DFT results

| compound | space group | functional | net magnetization [Bohr magnetons per atom] |
|---|---|---|---|
| PbMgO₃ | No. 148 | r2SCAN+rVV10 | 0.00 |